Computed values

| compound | case | theory | remark | calculated band gap [eV] |
|---|---|---|---|---|
| α-PbO2-type TiO2 co-doped with 2 In on Ti sites and 2 Cl on O sites in 8 formula units | lowest arrangement found, stress-free, space group P-1 | HSE06 on r2SCAN+rVV10 geometries | not checked against measurements; the α-PbO2-type cell is partly reconstructed; the α-PbO2-type cell's phonons weren't tested | 4.14 |